When Pt7Cu [Fm-3m] (-1% uniaxial strain along [111]) is calculated with PBEsol, the electronic density of states near the Fermi level (within about 0.2 eV) is 1.204 states/eV per atom, the total energy per atom referenced to zero strain is 1.298 meV/atom and the longitudinal stress in uniaxial tension (+) or compression (−) is -2.886 GPa.